First-principles data

r²SCAN with HSE06 band edges run on a-ZrO2 covered by Pt3Nb (remark: a learned potential made the glass; doubtful) finished: hole barrier = 3.26 eV
r²SCAN with HSE06 band edges run on a-ZrO2 covered by Al3La (remark: a learned potential made the glass; doubtful) finished: hole barrier = 4.21 eV
r²SCAN with hybrid band edges run on amorphous Nb0.7Zr0.3O2.35 on 4H-SiC (remark: a learned potential made the glass) finished: hole barrier = 2.26 eV
r²SCAN+rVV10 with HSE06 band edges run on P6/mmm TaB2(10-11) on Fm-3m PbS(100) (remark: this method failed a lab check: a barrier's change between two metals on one substrate) finished: hole barrier = 0.769 eV
r²SCAN with HSE06 band edges run on a-Al2O3 covered by Nb3Pb (remark: a learned potential made the glass; doubtful) finished: hole barrier = 4.22 eV
r²SCAN with hybrid band edges run on a-Al2O3/4H-SiC insulator-semiconductor interface (remark: a learned potential made the glass) finished: hole barrier = 3.41 eV
r²SCAN with HSE06 band edges run on a-ZrO2 covered by Ti3Be (remark: a learned potential made the glass; doubtful) finished: hole barrier = 4.14 eV
r²SCAN with HSE06 band edges run on a-Al2O3 covered by BiPt (remark: a learned potential made the glass; doubtful) finished: hole barrier = 4.22 eV
r²SCAN with HSE06 band edges run on a-HfSiO4 covered by Sb3Pd (remark: a learned potential made the glass; doubtful) finished: hole barrier = 4.17 eV
r²SCAN with HSE06 band edges run on Ti3Ga on amorphous ZrO2 (remark: a learned potential made the glass; doubtful) finished: hole barrier = 4.14 eV
r²SCAN with HSE06 band edges run on Ta3Sn on amorphous HfO2 (remark: a learned potential made the glass; doubtful) finished: hole barrier = 3.74 eV
r²SCAN with hybrid band edges run on a-Y0.5Zr0.5O1.5N0.17/4H-SiC insulator-semiconductor interface (remark: a learned potential made the glass) finished: hole barrier = 1.85 eV
r²SCAN with HSE06 band edges run on a-Al2O3 covered by FeNi (remark: a learned potential made the glass; doubtful) finished: hole barrier = 3.99 eV
r²SCAN with HSE06 band edges run on a-ZrO2 covered by Au3Si (remark: a learned potential made the glass; doubtful) finished: hole barrier = 3.58 eV
r²SCAN with hybrid band edges run on amorphous Al0.6Mg0.4O1.3 on GaN (remark: a learned potential made the glass) finished: hole barrier = 1.92 eV
r²SCAN with HSE06 band edges run on a-ZrO2 covered by Al3Lu (remark: a learned potential made the glass; doubtful) finished: hole barrier = 4.25 eV